compound & symmetry & case & theory & remark & frequency below which phonons contribute 50% of κ$_L$ [THz] & phonon mean free path (MFP) at which cumulative κ reaches 50% of the total [nm] \\
\hline
4H-SiC & P63mc & Mo on Si's site, 4H polytype, quasi-cubic (k) Si site, charge +1, 1 unpaired electron, no free-carrier scattering, 1e20 defects/cm³, 300 K, relaxation-time approximation & r2SCAN + T-matrix and Boltzmann transport & this method missed its lab check on dopants that give free carriers; the defect's scattering is probably a little low; leaves out scattering by the defect's spin or reorientation; rough, as its electronic state depends on the k-points & 2.4 & 1500 \\